Computed values

compound  symmetry  case  experiment  functional  result
PbCdAg2Te4  I-42m, tetragonal  -  -  DFT-r2SCAN  volumetric mass density 6.234 g/cc; mean NN distance 2.801 angstrom; lattice constant a 6.540 angstrom; cell parameter along the c axis 13.03 angstrom; Cd-site bond length averaged over the 4 nearest neighbours 2.855 angstrom
Mg2SiO4 (dimagnesium silicate)  I-42d, tetragonal  -  Mg2SiO4 (forsterite, Pnma): band gap = 8.7 eV (300 K, normal-incidence specular reflectance)  RS-DDH  calculated electronic band gap 8.3 eV
Pd2Nb3  I4/mmm, tetragonal  under biaxial strain of +3% in the (001) plane  -  HSEsol  atomic volume 17 Å³ per atom
ZnMg3SeTe3  Cm, monoclinic  under biaxial strain of -0.75% in the (100) plane  -  DSH  calculated electronic band gap 3.1 eV
CuPtW  P4/nmm, tetragonal  -  -  optB88-vdW+SOC  mean density of states in a window of roughly ±0.2 eV centred on EF 0.470 states/eV per atom
Ba2Zn3CdO6  C2  -  -  PBEsol+D3(BJ)  calculated minimum direct energy gap 1.182 eV
CaGa2Se2Te2  Cccm  -  -  DFT-HSE06  calculated electronic band gap 1.8 eV
Zn2Hg2SeS2Te  Pm  -  -  PET-OMat-S (machine-learned potential)  heat of formation -0.4 eV per atom